| formula | space group | case | method | remark | result |
|---|---|---|---|---|---|
| alpha-titanium | P63/mmc, No. 194 | V_Ti–Ta_Ti center, at the global minimum of its migration energy profile | DFT (r2SCAN) | a rival form or path lies close; the same calculation in PBEsol missed its lab check | relaxation volume -5.8 Å³ |
| missing oxygen atom near the interface of o-Hf0.5Zr0.5O2(100) on a-Al2O3 | - | 0.8 Å into the orthorhombic Hf0.5Zr0.5O2 from interface 1, at a site bonded to 1 Al + 1 Hf + 1 Zr | hybrid DFT (HSE06) | one site in one model; this method missed its lab check | vertical level above valence band of orthorhombic Hf0.5Zr0.5O2 (charge +1 to 0) 5.71 eV; relaxation energy after the vertical transition (charge +1 to 0) 1.08 eV; vertical level above valence band of orthorhombic Hf0.5Zr0.5O2 (charge 0 to +1) 3.34 eV; relaxation energy after the vertical transition (charge 0 to +1) 1.30 eV; mass-weighted displacement ΔQ between the charge states (+1/0) 3.9 amu^½ Å |
| reaction PH* → H* + P* on Al/Cu-terminated θ-CuAl2(101) | - | - | r2SCAN+rVV10//rev-vdW-DF2 | not checked against measurements | reaction energy (each species adsorbed separately) -0.32 eV |
| isolated GaN(0001) slab of 6 cation planes built from the P6_3mc wurtzite phase | - | (2×2) cell, NH2⁻(ads) on the (+) face, H⁺(ads) on the (−) face, 1 of each per 35 Å² | r2SCAN+rVV10 | not checked against measurements; without spin, though a triplet is lower in r2SCAN+rVV10; includes the effect of the field from its faces' net charge; it may have no barrier to the lower form; only metastable | excess stress per face along the cell's 6.37 Å edge (positive if tensile) -1.78 N/m; excess stress per face perpendicular to the cell's 6.37 Å edge (positive if tensile) -1.12 N/m; magnitude of the shear excess stress per face along the cell's 6.37 Å edge 0.58 N/m |